Simulation summary

crystal; symmetry; case; functional; result
Hf2AsTe2; R-3m, No. 166; -; r2SCAN+rVV10; N(E_F) including spin-orbit coupling 0.30 per eV per atom
BaCa2MgSi2O8; P-3; (10-10) surface, ending in half a plane of BaMg over O, from the bulk band edges; r²SCAN; ionization energy 4.92 eV
(100)-oriented Y4IrTe2Se surface; P2/m, No. 10; terminated by half a plane of TeSe, with Y beneath; r2SCAN+rVV10; γ_surf 1.01 J/m2
(10-10)-oriented C40 NbSi2 surface; P6222, No. 180; terminated by half a plane of Nb, with 2 Si beneath; r²SCAN; azimuthally averaged tensile surface stress 0.5 N/m